Computed values

We ran r2SCAN+rVV10 on an isolated Ta adatom on the bare InP(110) surface (remark: a lower site may have been missed; the adatom is metastable, as it's lower once it enters or rearranges the surface; it lies within the top layers, so is no ordinary adatom) and found that its minimum adatom–P distance in the ground-state adsorption geometry is 2.33 Å, its adatom height at the lowest-energy site, relative to the outermost atom of the clean surface is -0.47 Å, its Bader charge in the most favourable adsorption site is 1.32 e and its size of the adatom's Hirshfeld spin moment at its lowest-energy binding site is 0.11 Bohr magnetons.